ordered Sc0.5In0.5N (R-3m), under 2 GPa | rev-vdW-DF2 | calculated direct band gap 2.495 eV
ordered Mg0.5Zn0.5Te (P-4m2) | GW (G0W0 from PBE) | calculated direct band gap 2.618 eV
PbSnGe2Se4 (Pm), +2.25% biaxial strain in (001), no Poisson relaxation | LDA | calculated direct band gap 0.661 eV
ordered Ga0.5Al0.5N (P3m1), +2% biaxial strain in (0001), no Poisson relaxation | GW (G0W0 from PBE) | calculated direct band gap 3.969 eV
Mg2SiSe6S, two-dimensional (2D) nanosheet, +0.75% in-plane biaxial strain | r2SCAN (remark: doubtful: the cells may differ in a second way, such as a distortion that only some of them made, so their differences needn't come from the stated change) | calculated direct band gap 1.239 eV
HfPbLi2Se4 (Pmm2), under 3 GPa | HSE06@PBE | calculated direct band gap 1.079 eV
B8N7P (Fmm2) | rev-vdW-DF2 | calculated direct band gap 2.272 eV
ordered AlP0.5As0.5 (R3m), +1% [0001] uniaxial strain | HSE06@PBE | calculated direct band gap 2.990 eV